First-principles data

With r2SCAN+rVV10, we obtain for Sc2SbTe (P63/mmc, no. 194) a ΔE_f of -1.29 eV per atom.

Calculations on a (111)-oriented surface of Dy15AsO24 (P1, no. 1) with DFT-r2SCAN yield a surface energy of 1.08 J m⁻².

Calculations on BaMn2P2 (I4/mmm, no. 139) with HSE06, on the structure from r2SCAN, of the electrons alone, at long wavelengths yield a refraction index of 3.133 and a birefringence Δn of 0.193.

Calculations on Na2FeO4 (Cmcm) with r2SCAN+U+rVV10 yield a magnetic moment of 0.00 Bohr magnetons per atom.

With DFT-r2SCAN, we obtain for Mg5PdCd4Si10P20 (I-4, no. 82) a ΔE_f of -0.40 eV per atom.

Calculations on Ruddlesden–Popper Sr3Sn2O7 (Cmc21, no. 36) with DFT-r2SCAN yield a modulus of rigidity (G) of 65 GPa and an E-modulus of 169 GPa.

With DFT-r2SCAN, we obtain for Ca4In7RhO16 (Pm, no. 6) a calculated density of 6.35 g/cm3, a decomposition energy (negative if stable) of 6 meV/atom and a cohesive energy E_c of 4.90 eV per atom.

Calculations on TlSr5Zn12O18 (Pm) with DFT-HSE06 yield a magnetic moment of 0.00 Bohr magnetons per atom.

With DFT-r2SCAN, we obtain for YNi (Cmcm, no. 63) a modulus of rigidity (G) of 22 GPa and an E-modulus of 60 GPa.

Calculations on the (11-20) surface of SmAlO3 (R-3c) with DFT-r2SCAN yield a surface energy of 1.57 J m⁻².

With r2SCAN+rVV10, we obtain for LiLa3N (Pm-3m, no. 221) a calculated density of 5.34 g/cm3, a cohesive energy E_c of 4.39 eV per atom and a Fermi-level density of states of 1.091 per eV per atom.

With DFT-HSE06, we obtain for Ca6NiCu5As6 (P-62m, no. 189) a largest atom-resolved magnetic moment of 0.22 μB and a net magnetization of 0.01 T.